{"compound": "zinc-blende InP", "space_group": "F-43m", "system": "rhenium on the indium site (Re_{In}), minimum-energy configuration at every charge state", "method": "HSE06", "defect relaxation volume in charge state +2 at EF = E_VBM [Å3]": -6.6, "trace of the relaxation volume tensor for q = +2, EF at the CBM [Å3]": 21.8, "biaxial strain coefficient of the formation energy ((001) plane, tensile strain positive) in charge state +2, Fermi energy at the valence-band maximum [meV/%]": 27, "strain derivative of the defect formation energy under uniaxial tension along [110], charge state +2, Fermi level at the VBM [meV/%]": 13}
{"compound": "alpha-quartz SiO2", "space_group": "P3_221", "system": "nitrogen-germanium pair (N_{O}–Ge_{Si}), minimum-energy configuration at every charge state", "method": "r²SCAN", "remark": "not checked against measurements", "defect relaxation volume in charge state +1 at EF = E_VBM [Å3]": 4.4, "trace of the relaxation volume tensor for q = +1, EF at the CBM [Å3]": 19.3}
{"compound": "tetragonal TiAlN2", "space_group": "I4_1/amd", "system": "carbon interstitial migration, kick-out ground state C_N, highest-energy saddle point of three-dimensional diffusion, nearest neighbours of C: 2 N, 1 Al, 1 Ti", "method": "r²SCAN", "remark": "rough, from a coarse k-mesh", "Ω_rel [Å3]": 13.0}
{"compound": "orthorhombic Si2N2O", "space_group": "Cmc2_1", "system": "gold interstitial defect (Au_{i}), in the energetically most favorable arrangement on its migration route", "method": "HSE06", "remark": "a rival form or path lies close; not checked against measurements", "defect relaxation volume in charge state -1 at EF = E_VBM [Å3]": 13.2, "trace of the relaxation volume tensor for q = -1, EF at the CBM [Å3]": 4.0}
{"compound": "α-Al2O3", "space_group": "R-3c", "system": "vacancy-zinc pair (V_{Al}–Zn_{Al}), minimum-energy configuration at every charge state", "method": "r²SCAN", "remark": "the spin is unsure; not checked against measurements", "defect relaxation volume in charge state -1 at EF = E_VBM [Å3]": 7.6, "trace of the relaxation volume tensor for q = -1, EF at the CBM [Å3]": -0.4}
{"compound": "wurtzite AlN", "system": "zirconium-magnesium pair (Zr_{Al}–Mg_{Al}), minimum-energy configuration at every charge state", "method": "HSE06", "remark": "not checked against measurements", "relaxation volume of the defect with charge 0 [Å3]": 12.5, "rate of change of formation energy with (001) in-plane biaxial tensile strain at charge 0 [meV/%]": -348, "strain sensitivity of the defect formation energy under [100] uniaxial tensile stress, signed minimum over orientations (q = 0) [meV/%]": -132, "highest slope of formation energy vs. tensile strain among defect orientations, uniaxial stress along [100], charge 0 [meV/%]": -119}
{"compound": "hexagonal GaN", "system": "nitrogen-scandium pair (N_{i}–Sc_{Ga}), minimum-energy configuration at every charge state", "method": "r²SCAN", "remark": "not checked against measurements", "relaxation volume of the defect with charge 0 [Å3]": 16.0, "rate of change of formation energy with (001) in-plane biaxial tensile strain at charge 0 [meV/%]": -382, "strain sensitivity of the defect formation energy under [100] uniaxial tensile stress, signed minimum over orientations (q = 0) [meV/%]": -165, "highest slope of formation energy vs. tensile strain among defect orientations, uniaxial stress along [100], charge 0 [meV/%]": -59}
{"compound": "zinc-blende GaAs", "space_group": "F-43m", "system": "gallium-copper pair (Ga_{As}–Cu_{Ga}), minimum-energy configuration at every charge state", "method": "HSE06", "defect relaxation volume in charge state -1 at EF = E_VBM [Å3]": -0.1, "trace of the relaxation volume tensor for q = -1, EF at the CBM [Å3]": -18.9, "lower bound over defect orientations of the formation energy change per unit tensile biaxial strain in the (001) plane, charge -1, Fermi level at VBM [meV/%]": -23, "max. slope of formation energy vs. (001) biaxial tensile strain across orientational variants of the defect, q = -1, EF = VBM [meV/%]": 13, "strain derivative of the defect formation energy for uniaxial stress along [110] (tensile strain positive), charge state -1, EF at the VBM, minimum over defect orientations [meV/%]": -69, "max ∂E_form/∂ε for [110] uniaxial stress, tension positive, maximum taken over orientations, charge state q = -1, εF = VBM [meV/%]": 46}
{"compound": "baddeleyite (ZrO2)", "system": "sulfur interstitial defect (S_{i}), in the energetically most favorable arrangement on its migration route", "method": "GGA-PBEsol", "remark": "a rival form or path lies close; not checked against measurements", "defect relaxation volume in charge state +2 at EF = E_VBM [Å3]": 8.5, "trace of the relaxation volume tensor for q = +2, EF at the CBM [Å3]": 10.4}
{"compound": "cubic Y2O3", "space_group": "Ia-3", "system": "interstitial Ag, in the lowest form on its migration path", "method": "GGA-PBEsol", "remark": "a rival form or path lies close; not checked against measurements", "defect relaxation volume in charge state +1 at EF = E_VBM [Å3]": 11.9, "trace of the relaxation volume tensor for q = +1, EF at the CBM [Å3]": 16.0}
{"compound": "rhombohedral LaAlO3", "space_group": "R-3c", "system": "strontium-magnesium pair (Sr_{La}–Mg_{Al}), minimum-energy configuration at every charge state", "method": "DD-r2SCAN", "remark": "rough, as the host's stress is far from linear; not checked against measurements", "relaxation volume of the defect with charge 0 [Å3]": 11.7, "rate of change of formation energy with (001) in-plane biaxial tensile strain at charge 0 [meV/%]": -295, "strain sensitivity of the defect formation energy under [100] uniaxial tensile stress, signed minimum over orientations (q = 0) [meV/%]": -99, "highest slope of formation energy vs. tensile strain among defect orientations, uniaxial stress along [100], charge 0 [meV/%]": -37}
{"compound": "trigonal Nb2N", "space_group": "P-31m", "system": "oxygen interstitial migration, highest TS for 2D diffusion in the (001) plane, O coordination: 4 Nb", "method": "r²SCAN", "remark": "rough, from a coarse k-mesh", "Ω_rel [Å3]": 6.5}
{"compound": "diamond cubic Si", "space_group": "Fd-3m", "system": "selenium-nitrogen pair (Se_{Si}–N_{Si}), minimum-energy configuration at every charge state", "method": "HSE06", "defect relaxation volume in charge state +1 at EF = E_VBM [Å3]": -16.6, "trace of the relaxation volume tensor for q = +1, EF at the CBM [Å3]": -19.5, "biaxial strain coefficient of the formation energy ((001) plane, tensile strain positive) in charge state +1, Fermi energy at the valence-band maximum [meV/%]": 128, "strain derivative of the defect formation energy for uniaxial stress along [110] (tensile strain positive), charge state +1, EF at the VBM, minimum over defect orientations [meV/%]": -26, "max ∂E_form/∂ε for [110] uniaxial stress, tension positive, maximum taken over orientations, charge state q = +1, εF = VBM [meV/%]": 145}
{"compound": "MgO", "space_group": "Fm-3m", "system": "Sc on Mg's site next to a vacancy of O, in its lowest form at each charge", "method": "r²SCAN", "remark": "not checked against measurements", "relaxation volume of the defect with charge 0 [Å3]": 7.7}
{"compound": "Re", "space_group": "P63/mmc", "system": "N migration by the interstitial mechanism, at the highest saddle for diffusion in three dimensions, N next to 4 Re", "method": "r²SCAN", "remark": "rough, from a coarse k-mesh", "Ω_rel [Å3]": 9.1}
{"compound": "4H-SiC", "space_group": "P63mc", "system": "As on Si's site next to a vacancy of Si, in its lowest form at each charge", "method": "HSE06", "remark": "not checked against measurements", "defect relaxation volume in charge state -3 at EF = E_VBM [Å3]": 7.2, "trace of the relaxation volume tensor for q = -3, EF at the CBM [Å3]": 6.1, "biaxial strain coefficient of the formation energy ((001) plane, tensile strain positive) in charge state -3, Fermi energy at the valence-band maximum [meV/%]": -117, "strain derivative of the defect formation energy for uniaxial stress along [100] (tensile strain positive), charge state -3, EF at the VBM, minimum over defect orientations [meV/%]": -50, "max ∂E_form/∂ε for [100] uniaxial stress, tension positive, maximum taken over orientations, charge state q = -3, εF = VBM [meV/%]": -44}
{"compound": "HfSiO4", "space_group": "I41/amd", "system": "P on Si's site next to Ti on Hf's site, in its lowest form at each charge", "method": "DD-r2SCAN", "remark": "not checked against measurements", "defect relaxation volume in charge state -1 at EF = E_VBM [Å3]": 3.1, "trace of the relaxation volume tensor for q = -1, EF at the CBM [Å3]": -0.8}
{"compound": "tetragonal RuO2", "space_group": "P4_2/mnm", "system": "chlorine interstitial migration, highest transition state on the 3D diffusion pathway, Cl neighbors O ×6 and Ru ×3, host O moved off-lattice, with Cl dislodging one O and taking its place in the equilibrium geometry", "method": "r²SCAN", "remark": "run without spin, though r2SCAN would give the crystal moments; rough, from a coarse k-mesh", "Ω_rel [Å3]": 9.7}
{"compound": "monoclinic HfO2", "space_group": "P2_1/c", "system": "tantalum-scandium pair (Ta_{Hf}–Sc_{Hf}), minimum-energy configuration at every charge state", "method": "HSE06", "remark": "not checked against measurements", "relaxation volume of the defect with charge 0 [Å3]": -3.7, "rate of change of formation energy with (001) in-plane biaxial tensile strain at charge 0 [meV/%]": 72, "strain coefficient of the formation energy for uniaxial stress along [100], tension positive, charge state q = 0 [meV/%]": 19}
{"compound": "anatase TiO2", "space_group": "I41/amd", "system": "interstitial Ag, in the lowest form on its migration path", "method": "HSE06", "remark": "not checked against measurements", "defect relaxation volume in charge state +1 at EF = E_VBM [Å3]": 9.5, "trace of the relaxation volume tensor for q = +1, EF at the CBM [Å3]": 9.3}
{"compound": "diamond-cubic Ge", "space_group": "Fd-3m", "system": "substitutional silver (Ag_{Ge}), minimum-energy configuration at every charge state", "method": "r²SCAN", "remark": "the spin is unsure", "defect relaxation volume in charge state -1 at EF = E_VBM [Å3]": 5.5, "trace of the relaxation volume tensor for q = -1, EF at the CBM [Å3]": -2.0, "lower bound over defect orientations of the formation energy change per unit tensile biaxial strain in the (001) plane, charge -1, Fermi level at VBM [meV/%]": -157, "max. slope of formation energy vs. (001) biaxial tensile strain across orientational variants of the defect, q = -1, EF = VBM [meV/%]": 31, "strain derivative of the defect formation energy for uniaxial stress along [110] (tensile strain positive), charge state -1, EF at the VBM, minimum over defect orientations [meV/%]": -77, "max ∂E_form/∂ε for [110] uniaxial stress, tension positive, maximum taken over orientations, charge state q = -1, εF = VBM [meV/%]": 15}
{"compound": "alpha-BeO", "system": "vacancy-boron pair (V_{Be}–B_{Be}), minimum-energy configuration at every charge state", "method": "DD-r2SCAN", "remark": "not checked against measurements", "defect relaxation volume in charge state -1 at EF = E_VBM [Å3]": 0.8, "trace of the relaxation volume tensor for q = -1, EF at the CBM [Å3]": -7.4, "biaxial strain coefficient of the formation energy ((001) plane, tensile strain positive) in charge state -1, Fermi energy at the valence-band maximum [meV/%]": -71, "strain derivative of the defect formation energy for uniaxial stress along [100] (tensile strain positive), charge state -1, EF at the VBM, minimum over defect orientations [meV/%]": -29, "max ∂E_form/∂ε for [100] uniaxial stress, tension positive, maximum taken over orientations, charge state q = -1, εF = VBM [meV/%]": -26}
{"compound": "hexagonal GeO2", "system": "fluorine-aluminum pair (F_{O}–Al_{Ge}), minimum-energy configuration at every charge state", "method": "DD-r2SCAN", "remark": "not checked against measurements", "relaxation volume of the defect with charge 0 [Å3]": 4.3, "rate of change of formation energy with (001) in-plane biaxial tensile strain at charge 0 [meV/%]": -17, "strain sensitivity of the defect formation energy under [100] uniaxial tensile stress, signed minimum over orientations (q = 0) [meV/%]": -19, "highest slope of formation energy vs. tensile strain among defect orientations, uniaxial stress along [100], charge 0 [meV/%]": 4}
{"compound": "β-Ga2O3", "system": "silicon-magnesium pair (Si_{Ga}–Mg_{Ga}), minimum-energy configuration at every charge state", "method": "r²SCAN", "remark": "not checked against measurements", "relaxation volume of the defect with charge 0 [Å3]": -1.9, "rate of change of formation energy with (001) in-plane biaxial tensile strain at charge 0 [meV/%]": 12, "strain coefficient of the formation energy for uniaxial stress along [100], tension positive, charge state q = 0 [meV/%]": -9}